Crystal	Symmetry	expt.	Theory	Result
trigonal Mg₂SeBr₂	P-3m1, #164	-	r2SCAN+rVV10	mass density 3.97 g/cc; decomposition energy (negative if stable) 2 meV atom⁻¹; atomization energy per atom 3.47 eV/atom
monoclinic silver metaborate (AgBO₂)	P2₁/c, #14	-	r2SCAN+rVV10	mass density 5.58 g/cc; decomposition energy (negative if stable) 53 meV atom⁻¹; atomization energy per atom 5.45 eV/atom
orthorhombic SrCaOs₄As₄	Cmmm, #65	-	r²SCAN	mass density 10.20 g/cc; decomposition energy (negative if stable) 225 meV atom⁻¹; atomization energy per atom 5.16 eV/atom; electronic DOS g(EF) 0.38 per eV per atom
α-KO2	I4/mmm	density = 2.14 g/cm³ (calculated from lattice constants, X-ray)	GGA-PBE	mass density 2.22 g/cc; decomposition energy (negative if stable) -54 meV atom⁻¹; atomization energy per atom 3.24 eV/atom; electronic DOS g(EF) 0.86 per eV per atom